{"formula": "VAlLiO3", "sg": "C2/m, #12", "xc": "r²SCAN", "formation energy [eV per atom]": -2.7}
{"formula": "BaCaSnS4", "sg": "I-4", "xc": "PBE", "formation energy [eV per atom]": -1.3}
{"formula": "Li8Ta8OS15", "sg": "P3m1", "xc": "r²SCAN", "formation energy [eV per atom]": -1.5}
{"formula": "IrLa2Si", "sg": "P-3m1, #164", "xc": "PBE", "formation energy [eV per atom]": -0.7}